Calculated properties

Within GGA-PBEsol, In2ZrF6 (space group C2/m, no. 12) (remark: without LO-TO splitting) is found to have a top optical phonon of 567 cm-1.
Within SevenNet-0 (machine-learned potential), RbPbIrH6 (space group F-43m, no. 216) (remark: without LO-TO splitting) is found to have a top optical phonon of 1924 cm-1.
In2BP3 (space group I-4m2, no. 119) (-3% [001] uniaxial strain) was studied in GGA-PBEsol (remark: without LO-TO splitting), where its top optical phonon equals 600 cm-1.
Within GGA-PBEsol, Cu2HgGeTe2SSe (space group Cm, no. 8) (+2.4% strain along the [001] axis, no transverse cell relaxation) (remark: without LO-TO splitting) is found to have a top optical phonon of 288 cm-1.
Ga7P3As2Sb2 (space group R3m, no. 160) was studied in GFN1-xTB (tight binding) (remark: without LO-TO splitting), where its top optical phonon equals 337 cm-1.
Within HSE06 hybrid DFT, L12 Pt3Pb (space group Pm-3m) (remark: without LO-TO splitting) is found to have a top optical phonon of 156 cm-1.
YScIn2N4 (space group P4mm) was studied in HISS (remark: without LO-TO splitting), where its top optical phonon equals 668 cm-1.
Within r2SCAN meta-GGA, alpha-rhombohedral B (remark: without LO-TO splitting) is found to have a top optical phonon of 1193 cm-1.
L12 MnPt3 (space group Pm-3m) (+2% biaxial strain in the (111) plane) was studied in HSE12s (remark: without LO-TO splitting), where its top optical phonon equals 211 cm-1.
Within PET-OMAD-S (machine-learned potential), CoAl2 (space group I4/mmm, no. 139) (remark: without LO-TO splitting) is found to have a top optical phonon of 464 cm-1.
Within BEEF-vdW, LiPd2Sn (space group Fm-3m) (remark: doubtful: the result may have an error that comes from the set-up or the analysis; without LO-TO splitting) is found to have a top optical phonon of 390 cm-1.
ordered AlP0.5As0.25Sb0.25 (space group Pmm2, no. 25) (at 1 GPa) was studied in r2SCAN meta-GGA (remark: without LO-TO splitting), where its top optical phonon equals 411 cm-1.